Formula; Space group; Method; Surface energy [J/m^2]
triclinic ordered ReSe0.5S1.5(100) surface; P-1, triclinic; r2SCAN+rVV10; 0.18